Computed values

With ωB97M-V/SMD//B3LYP-D4, we obtain for the aqueous cleavage of the Si-O bond of Si-OH at a corner of the cage Si4O6, whose other corners bear H (a cluster model of SiO2) by water (3 further explicit waters, in pure water, associative path) (remark: this method missed its lab check) an electronic part (gas phase) of the Gibbs activation barrier at 25 °C of -3.3 kJ/mol, an implicit solvation term in ΔG‡ (25 °C) of -7.4 kJ/mol, a zero-point vibrational energy (ZPVE) contribution to the Gibbs energy of activation at 25 °C of 11.2 kJ/mol, a thermal enthalpy contribution to ΔG‡ at 25 °C of -3.1 kJ/mol and an entropic barrier −TΔS‡ at 25 °C of 51.9 kJ/mol. With ωB97M-V/SMD//B3LYP-D4, we obtain for aqueous Hf-O scission with H3PO4 as the etching species (Hf(OH)3-OHf(OH)3 cluster for HfO2) (4 further explicit waters, etchant at 1 mol/L, a path on which the metal first binds the new group) (remark: this method missed its lab check; the metal has fewer neighbors than in many solids, so may react far more easily than its film; the metal may hold too few waters; ωB97M-V's barriers on metals are below measured ones; forms with a further bridge, which can be much lower, were left out) an electronic part (gas phase) of the Gibbs activation barrier at 25 °C of 61.7 kJ/mol, an implicit solvation term in ΔG‡ (25 °C) of -3.4 kJ/mol, a zero-point vibrational energy (ZPVE) contribution to the Gibbs energy of activation at 25 °C of -3.5 kJ/mol, a thermal enthalpy contribution to ΔG‡ at 25 °C of 1.1 kJ/mol and an entropic barrier −TΔS‡ at 25 °C of -4.5 kJ/mol. Calculations on the wet-etch step in which aqueous OH⁻ breaks the Ge-Si bond of the SiGe cluster model Ge(SiH3)(OH)2-SiH3 (6 further explicit waters, etchant at 1 mol/L, associative path) with ωB97M-V/SMD//B3LYP-D4 (remark: this method missed its lab check; ωB97M-V's barriers for Ge and SiGe are far above those from measured etch rates) yield an electronic part (gas phase) of the Gibbs activation barrier at 25 °C of -43.6 kJ/mol, an implicit solvation term in ΔG‡ (25 °C) of 59.9 kJ/mol, a zero-point vibrational energy (ZPVE) contribution to the Gibbs energy of activation at 25 °C of -1.0 kJ/mol, a thermal enthalpy contribution to ΔG‡ at 25 °C of -0.6 kJ/mol and an entropic barrier −TΔS‡ at 25 °C of 54.8 kJ/mol. With ωB97M-V/SMD//B3LYP-D4, we obtain for the wet-etch step in which aqueous HF2⁻ breaks the W-O bond of the WO3 cluster model WO2(OH)-OWO2OH (4 further explicit waters, etchant at 1 mol/L, a path on which the metal first binds the new group) (remark: this method missed its lab check; the metal has fewer neighbors than in many solids, so may react far more easily than its film; the metal may hold too few waters; ωB97M-V's barriers on metals are below measured ones; forms with a further bridge, which can be much lower, were left out) an electronic part (gas phase) of the Gibbs activation barrier at 25 °C of 23.5 kJ/mol, an implicit solvation term in ΔG‡ (25 °C) of 46.8 kJ/mol, a zero-point vibrational energy (ZPVE) contribution to the Gibbs energy of activation at 25 °C of -13.3 kJ/mol, a thermal enthalpy contribution to ΔG‡ at 25 °C of -2.3 kJ/mol and an entropic barrier −TΔS‡ at 25 °C of 2.1 kJ/mol. Calculations on H3O⁺-driven hydrolytic Si–O bond breaking in aqueous solution for Si(CH2OH)(OH)2–OSiH3, a cluster model of a low-k film or silane monolayer (3 further explicit waters, etchant at 1 mol/L, associative path) with ωB97M-V/SMD//B3LYP-D4 (remark: this method missed its lab check; probably too high, as the hydronium must stay beside the bond) yield an electronic part (gas phase) of the Gibbs activation barrier at 25 °C of -63.7 kJ/mol, an implicit solvation term in ΔG‡ (25 °C) of 70.0 kJ/mol, a zero-point vibrational energy (ZPVE) contribution to the Gibbs energy of activation at 25 °C of 13.8 kJ/mol, a thermal enthalpy contribution to ΔG‡ at 25 °C of -4.6 kJ/mol and an entropic barrier −TΔS‡ at 25 °C of 64.3 kJ/mol. With ωB97M-V/SMD//B3LYP-D4, we obtain for Si–Si bond breaking by HF attack on SiH2(SiH3)-SiH3 in water (cluster model for Si) (2 further explicit waters, etchant at 1 mol/L, associative path) (remark: this method missed its lab check) an electronic part (gas phase) of the Gibbs activation barrier at 25 °C of 145.3 kJ/mol, an implicit solvation term in ΔG‡ (25 °C) of -76.3 kJ/mol, a zero-point vibrational energy (ZPVE) contribution to the Gibbs energy of activation at 25 °C of 3.4 kJ/mol, a thermal enthalpy contribution to ΔG‡ at 25 °C of -0.5 kJ/mol and an entropic barrier −TΔS‡ at 25 °C of 48.3 kJ/mol. With ωB97M-V/SMD//B3LYP-D4, we obtain for ethylenediamine-promoted aqueous Si-C bond breaking by H2O in the Si(OH)F2-CH3 cluster model of low-k carbon-doped oxide (3 further explicit waters, etchant at 1 mol/L, associative path) (remark: this method missed its lab check) an electronic part (gas phase) of the Gibbs activation barrier at 25 °C of 127.8 kJ/mol, an implicit solvation term in ΔG‡ (25 °C) of 26.3 kJ/mol, a zero-point vibrational energy (ZPVE) contribution to the Gibbs energy of activation at 25 °C of -12.9 kJ/mol, a thermal enthalpy contribution to ΔG‡ at 25 °C of -2.1 kJ/mol and an entropic barrier −TΔS‡ at 25 °C of 4.3 kJ/mol. With ωB97M-V/SMD//B3LYP-D4, we obtain for aqueous H2O2/HF oxidation of the corner SiF-Si bond on an H-terminated Si10 cage representing Si(111) (3 further explicit waters, etchant at 1 mol/L, its parts already together, multistep oxidation) (remark: this method missed its lab check) an electronic part (gas phase) of the Gibbs activation barrier at 25 °C of 23.3 kJ/mol, an implicit solvation term in ΔG‡ (25 °C) of 3.6 kJ/mol, a zero-point vibrational energy (ZPVE) contribution to the Gibbs energy of activation at 25 °C of -0.1 kJ/mol, a thermal enthalpy contribution to ΔG‡ at 25 °C of -1.2 kJ/mol and an entropic barrier −TΔS‡ at 25 °C of 59.1 kJ/mol. Calculations on the aqueous cleavage of the Si-Si bond of SiF3-SiH2PH2 (a cluster model of phosphorus-doped silicon) by HF (3 further explicit waters, etchant at 1 mol/L, associative path) with ωB97M-V/SMD//B3LYP-D4 (remark: this method missed its lab check) yield an electronic part (gas phase) of the Gibbs activation barrier at 25 °C of 189.7 kJ/mol, an implicit solvation term in ΔG‡ (25 °C) of -148.3 kJ/mol, a zero-point vibrational energy (ZPVE) contribution to the Gibbs energy of activation at 25 °C of 7.3 kJ/mol, a thermal enthalpy contribution to ΔG‡ at 25 °C of -3.3 kJ/mol and an entropic barrier −TΔS‡ at 25 °C of 59.5 kJ/mol. With ωB97M-V/SMD//B3LYP-D4, we obtain for the aqueous cleavage of the Si-Cl bond of Si(SiH3)3-Cl (a cluster model of silicon after a halogen's etch) by HF (1 further explicit water, etchant at 1 mol/L, associative path) (remark: this method missed its lab check) an electronic part (gas phase) of the Gibbs activation barrier at 25 °C of 91.5 kJ/mol, an implicit solvation term in ΔG‡ (25 °C) of -102.3 kJ/mol, a zero-point vibrational energy (ZPVE) contribution to the Gibbs energy of activation at 25 °C of 10.6 kJ/mol, a thermal enthalpy contribution to ΔG‡ at 25 °C of 1.4 kJ/mol and an entropic barrier −TΔS‡ at 25 °C of 41.0 kJ/mol. Calculations on the aqueous-phase oxidation of Cd(OH)(H2O)2-SH (a model cluster for CdS) with Br2 at the Cd-S bond (3 further explicit waters, etchant at 1 mol/L, multistep oxidation) with ωB97M-V/SMD//B3LYP-D4 (remark: this method missed its lab check; the metal has fewer neighbors than in many solids, so may react far more easily than its film; the metal may hold too few waters; ωB97M-V's barriers on metals are below measured ones) yield an electronic part (gas phase) of the Gibbs activation barrier at 25 °C of 76.2 kJ/mol, an implicit solvation term in ΔG‡ (25 °C) of -26.9 kJ/mol, a zero-point vibrational energy (ZPVE) contribution to the Gibbs energy of activation at 25 °C of -8.2 kJ/mol, a thermal enthalpy contribution to ΔG‡ at 25 °C of 2.6 kJ/mol and an entropic barrier −TΔS‡ at 25 °C of -6.5 kJ/mol. Calculations on Sn-O bond cleavage of the Sn(OH)3-OIn(OH)2(H2O) cluster for an oxide of In, Ga, Zn or Sn such as IGZO or ITO, by HF in aqueous solution (3 further explicit waters, etchant at 1 mol/L, a path on which the metal first binds the new group) with ωB97M-V/SMD//B3LYP-D4 (remark: this method missed its lab check; the metal has fewer neighbors than in many solids, so may react far more easily than its film; the metal may hold too few waters; ωB97M-V's barriers on metals are below measured ones; forms with a further bridge, which can be much lower, were left out) yield an electronic part (gas phase) of the Gibbs activation barrier at 25 °C of 43.3 kJ/mol, an implicit solvation term in ΔG‡ (25 °C) of 9.4 kJ/mol, a zero-point vibrational energy (ZPVE) contribution to the Gibbs energy of activation at 25 °C of -0.2 kJ/mol, a thermal enthalpy contribution to ΔG‡ at 25 °C of -1.4 kJ/mol and an entropic barrier −TΔS‡ at 25 °C of 2.5 kJ/mol. Calculations on the aqueous cleavage of the Si-P bond of SiH2(OH)-PH2 (a cluster model of phosphorus-doped silicon) by HF with H3O⁺ (3 further explicit waters, etchant at 1 mol/L, its parts already together, associative path) with ωB97M-V/SMD//B3LYP-D4 (remark: this method missed its lab check) yield an electronic part (gas phase) of the Gibbs activation barrier at 25 °C of -31.0 kJ/mol, an implicit solvation term in ΔG‡ (25 °C) of 23.0 kJ/mol, a zero-point vibrational energy (ZPVE) contribution to the Gibbs energy of activation at 25 °C of 9.0 kJ/mol, a thermal enthalpy contribution to ΔG‡ at 25 °C of -0.9 kJ/mol and an entropic barrier −TΔS‡ at 25 °C of 52.3 kJ/mol. Calculations on the aqueous cleavage of the Sn-O bond of Sn(OH)3-OIn(OH)2(H2O) (a cluster model of an oxide of In, Ga, Zn or Sn, such as IGZO or ITO) by H3PO4 (3 further explicit waters, etchant at 1 mol/L, a path on which the metal first binds the new group) with ωB97M-V/SMD//B3LYP-D4 (remark: this method missed its lab check; the metal has fewer neighbors than in many solids, so may react far more easily than its film; the metal may hold too few waters; ωB97M-V's barriers on metals are below measured ones; forms with a further bridge, which can be much lower, were left out) yield an electronic part (gas phase) of the Gibbs activation barrier at 25 °C of 98.2 kJ/mol, an implicit solvation term in ΔG‡ (25 °C) of -38.9 kJ/mol, a zero-point vibrational energy (ZPVE) contribution to the Gibbs energy of activation at 25 °C of 0.5 kJ/mol, a thermal enthalpy contribution to ΔG‡ at 25 °C of -3.2 kJ/mol and an entropic barrier −TΔS‡ at 25 °C of 6.3 kJ/mol. Calculations on ScF2(H2O)–NHSc(OH)2(H2O) + H3O⁺(aq) (Sc–N acid hydrolysis, ScN cluster model) (3 further explicit waters, etchant at 1 mol/L, hydrolysis) with ωB97M-V/SMD//B3LYP-D4 (remark: this method missed its lab check; the metal has fewer neighbors than in many solids, so may react far more easily than its film; the metal may hold too few waters; ωB97M-V's barriers on metals are below measured ones; forms with a further bridge, which can be much lower, were left out) yield an electronic part (gas phase) of the Gibbs activation barrier at 25 °C of 47.4 kJ/mol, an implicit solvation term in ΔG‡ (25 °C) of 12.4 kJ/mol, a zero-point vibrational energy (ZPVE) contribution to the Gibbs energy of activation at 25 °C of -4.9 kJ/mol, a thermal enthalpy contribution to ΔG‡ at 25 °C of -4.4 kJ/mol and an entropic barrier −TΔS‡ at 25 °C of 9.9 kJ/mol. With ωB97M-V/SMD//B3LYP-D4, we obtain for oxidation of the Si-Si bond of SiH(SiH3)F-SiH3 (Si cluster model) by peracetic acid(aq) with HF(aq) (3 further explicit waters, etchant at 1 mol/L, its parts already together, multistep oxidation) (remark: this method missed its lab check) an electronic part (gas phase) of the Gibbs activation barrier at 25 °C of 58.3 kJ/mol, an implicit solvation term in ΔG‡ (25 °C) of -29.4 kJ/mol, a zero-point vibrational energy (ZPVE) contribution to the Gibbs energy of activation at 25 °C of -0.5 kJ/mol, a thermal enthalpy contribution to ΔG‡ at 25 °C of 0.3 kJ/mol and an entropic barrier −TΔS‡ at 25 °C of 52.8 kJ/mol.